Simulation summary

the gas-phase oxidative addition Ru(CH3)Cp(CO) + CH3CH2I → Ru(C2H5)(CH3)CpI(CO) by ωB97M-V//ωB97X-D3(BJ) (remark: this method missed its lab check on activation energies; backside and radical paths weren't searched) → ΔH‡(298 K) relative to separated reactants on the singlet surface 44.9 kJ mol⁻¹
abstraction reaction W(CH3)6 + H → W(CH2)(CH3)5 + H2 in the gas phase by r2SCAN-D4//ωB97X-D3(BJ) (remark: the same calculation in ωB97M-V missed its lab check on activation energies) → enthalpy of activation at 298 K (doublet pathway, from separated reactants) -7.3 kJ mol⁻¹
gas-phase oxidative addition of GeH4 to Pt(CH3)2(CO)2 to form PtH(GeH3)(CH3)2(CO)2 by r2SCAN-D4//ωB97X-D3(BJ) (remark: the same calculation in ωB97M-V missed its lab check on activation energies) → ΔH‡(298 K) relative to separated reactants on the singlet surface 77.9 kJ mol⁻¹
the gas-phase protolysis Al(CH3O)(CH3)Cl + CH3OH → Al(CH3O)2Cl + CH4 by PBE0-D3(BJ)//ωB97X-D3(BJ) (remark: the same calculation in ωB97M-V missed its lab check on activation energies) → ΔH‡(298 K) relative to separated reactants on the singlet surface -21.5 kJ mol⁻¹
the gas-phase reaction MoCp2 + SiH3NHSiH3 → MoH(N(SiH3)2)Cp2, second reactant: a molecular model of an imide bridge; surface modeled: silicon nitride by PW6B95-D3(BJ)//ωB97X-D3(BJ) (remark: not checked against measurements) → transition-state enthalpy relative to the separated reactants at 298 K for the triplet pathway 115.5 kJ mol⁻¹
the gas-phase addition MoO2(acac)2 + NH3 → Mo(NH2O)(acac)2(OH), acac: acetylacetonate by PBE0-D3(BJ)//ωB97X-D3(BJ) (remark: not checked against measurements) → transition-state enthalpy relative to the separated reactants at 298 K for the triplet pathway 267.3 kJ mol⁻¹
gas-phase protolysis MoH2(EtCp)2 + N2H4 → MoH2(NH2NH)(EtCp) + EtCpH, EtCpH: 1-ethylcyclopentadiene by PBE0-D3(BJ)//ωB97X-D3(BJ) (remark: the same calculation in ωB97M-V missed its lab check on activation energies; the saddle lies below the separated products) → ΔH‡(298 K) relative to separated reactants on the singlet surface 146.1 kJ mol⁻¹
HfCl3 + GeH3Cl abstraction channel of the gas-phase HfCl4 + GeH3 reaction by CCSD(T)//ωB97X-D3(BJ) (remark: the same calculation in ωB97M-V missed its lab check on activation energies; the saddle lies below the separated products; a lower saddle may exist; strong spin-orbit coupling is left out; its basis overbinds saddles with such heavy atoms, so the barrier is probably too low) → enthalpy of activation at 298 K (doublet pathway, from separated reactants) 70.3 kJ mol⁻¹
NbCl5 + CH3CH2OH → Nb(CH3CH2O)Cl4 + HCl (gas-phase protonolysis) by PW6B95-D3(BJ)//ωB97X-D3(BJ) (remark: the same calculation in ωB97M-V missed its lab check on activation energies) → ΔH‡(298 K) relative to separated reactants on the singlet surface -7.1 kJ mol⁻¹
MoO2Cl2 + GeH4 → Mo(GeH3O)(OH)Cl2 (addition, gas phase) by ωB97M-V//ωB97X-D3(BJ) (remark: not checked against measurements) → ΔH‡(298 K) relative to separated reactants on the singlet surface 176.4 kJ mol⁻¹
Sn(OH)2Cl2 + H2O → Sn(OH)3Cl + HCl (gas-phase protonolysis) by PBE0-D3(BJ)//ωB97X-D3(BJ) (remark: the same calculation in ωB97M-V missed its lab check on activation energies; the saddle lies below the separated products) → ΔH‡(298 K) relative to separated reactants on the singlet surface 31.4 kJ mol⁻¹
insertion reaction SiH2Cl2 + GeH2 → GeH2ClSiH2Cl in the gas phase by CCSD(T)//ωB97X-D3(BJ) (remark: the same calculation in ωB97M-V missed its lab check on activation energies; its basis overbinds saddles with such heavy atoms, so the barrier is probably too low) → ΔH‡(298 K) relative to separated reactants on the singlet surface 9.3 kJ mol⁻¹
gas-phase silylation Ti(N(CH3)2)2Cl2 + Si2H6 → Ti(N(CH3)2)(SiH3)Cl2 + SiH3N(CH3)2 by ωB97M-V//ωB97X-D3(BJ) (remark: not checked against measurements) → ΔH‡(298 K) relative to separated reactants on the singlet surface 100.1 kJ mol⁻¹
vapor-phase protonolysis Rh(C5H4Et)(CO)2 + N2H4 → Rh(NH2NH)(CO)2 + C5H5Et, EtCpH: 1-ethylcyclopentadiene by ωB97M-V//ωB97X-D3(BJ) (remark: this method missed its lab check on activation energies) → ΔH‡(298 K) relative to separated reactants on the singlet surface 122.9 kJ mol⁻¹
gas-phase ligand-exchange reaction WBr5 + SiH2I2 → WBr4I + SiH2BrI by PW6B95-D3(BJ)//ωB97X-D3(BJ) (remark: not checked against measurements; strong spin-orbit coupling is left out) → enthalpy of activation at 298 K (doublet pathway, from separated reactants) 38.5 kJ mol⁻¹
gas-phase exchange reaction Sn(N(CH3)2)4 + SiH2Cl2 → Sn(N(CH3)2)3Cl + SiH2ClN(CH3)2 by PBE0-D3(BJ)//ωB97X-D3(BJ) (remark: not checked against measurements; part of the path wasn't followed, so the barrier may be higher; a lower saddle may exist) → ΔH‡(298 K) relative to separated reactants on the singlet surface -11.2 kJ mol⁻¹
protonolysis channel of the gas-phase RuF5 + HN(CH3)2 reaction leading to Ru(N(CH3)2)F4 + HF by ωB97M-V//ωB97X-D3(BJ) (remark: this method missed its lab check on activation energies; spin-contaminated) → enthalpy of activation at 298 K (doublet pathway, from separated reactants) -50.1 kJ mol⁻¹
GaClF2 + HCl → GaCl2F + HF (gas-phase protonolysis) by CCSD(T)//ωB97X-D3(BJ) (remark: the same calculation in ωB97M-V missed its lab check on activation energies; its basis overbinds saddles with such heavy atoms, so the barrier is probably too low) → ΔH‡(298 K) relative to separated reactants on the singlet surface -26.6 kJ mol⁻¹
the gas-phase protolysis RuH2(PF3)4 + HCl → RuHCl(PF3)4 + H2 by PBE0-D3(BJ)//ωB97X-D3(BJ) (ωB97X-V for some structures) (remark: the same calculation in ωB97M-V missed its lab check on activation energies) → ΔH‡(298 K) relative to separated reactants on the singlet surface 156.9 kJ mol⁻¹
gas-phase reaction MoH2Cp2 + Si(NH2)4 → MoH(NHSi(NH2)3)Cp2 + H2, second reactant: a molecular model of an amino group; surface modeled: silicon nitride by PW6B95-D3(BJ)//ωB97X-D3(BJ) (remark: not checked against measurements) → ΔH‡(298 K) relative to separated reactants on the singlet surface 275.8 kJ mol⁻¹
protonolysis channel of the gas-phase Co(CH2CHCH2)(CO)3 + CH3CH(CH3)OH reaction leading to Co(CH3CH(CH3)O)(CO)3 + CH3CHCH2 by PBE0-D3(BJ)//ωB97X-D3(BJ) (remark: the same calculation in ωB97M-V missed its lab check on activation energies) → transition-state enthalpy relative to the separated reactants at 298 K for the triplet pathway 98.7 kJ mol⁻¹
Rh(CH2CHCH2)3 + PH3 → Rh(CH2CHCH2)2(PH2) + CH3CHCH2 (gas-phase protonolysis) by PBE0-D3(BJ)//ωB97X-D3(BJ) (remark: the same calculation in ωB97M-V missed its lab check on activation energies) → ΔH‡(298 K) relative to separated reactants on the singlet surface 14.8 kJ mol⁻¹
gas-phase ligand exchange NbH3Cp2 + Zn(C2H5)2 → NbH2(C2H5)Cp2 + ZnH(C2H5) by PW6B95-D3(BJ)//ωB97X-D3(BJ) (remark: not checked against measurements) → ΔH‡(298 K) relative to separated reactants on the singlet surface 116.9 kJ mol⁻¹
the gas-phase ligand exchange HfF4 + SiH2I2 → HfF3I + SiH2FI by PBE0-D3(BJ)//ωB97X-D3(BJ) (remark: not checked against measurements) → ΔH‡(298 K) relative to separated reactants on the singlet surface 34.3 kJ mol⁻¹